Computed values

## Pb2CdS3 [P-3m1], Se substituting for S (next to 3 Cd and 3 Pb), 1 in 27
PET-OMat-S (machine-learned potential) results
substitution energy: 0.02 eV